[r²SCAN] rhombohedral Ir5Si4 in R-3m (remark: the magnetic order is undecided): site magnetic moment (max.) = 0.07 Bohr magnetons, μ0M = 0.03 T, abs(P(EF)) = 32 %, energy gain of the FM state over the most stable alternative spin configuration = 0.0 meV per magnetic atom
[r²SCAN] rhombohedral Ca2YbCd2As2Se2 in R-3m: magnetization M = 0.00 μB per atom
[r²SCAN+rVV10] hexagonal Ca3Zr2Bi3 in P6_3/mcm: site magnetic moment (max.) = 0.44 Bohr magnetons, μ0M = 0.00 T, abs(P(EF)) = 0.00 %, energy gain of the FM state over the most stable alternative spin configuration = -32 meV per magnetic atom
[r²SCAN] Pd7Se6 in P4/mmm: formation energy from the elements = -0.34 eV per atom